Nb<sub>2</sub>Ni<sub>4</sub>Al<sub>3</sub>Ge<sub>3</sub> (space group I4/mmm, tetragonal) was studied in HISS, where its average volume per atom equals 13.2 A^3/atom.
BaSr<sub>2</sub>CaTa<sub>2</sub>O<sub>9</sub> (space group P-3m1, trigonal) was studied in PBEsol, where its average volume per atom equals 14.1 A^3/atom.
Within PBEsol, SrLaAu<sub>2</sub>Sb<sub>2</sub> (space group P-3m1, trigonal) is found to have an average volume per atom of 26.8 A^3/atom.
Ca<sub>4</sub>Sc<sub>6</sub>O<sub>13</sub> (space group I-43m, cubic) was studied in r2SCAN, where its average volume per atom equals 17.9 A^3/atom.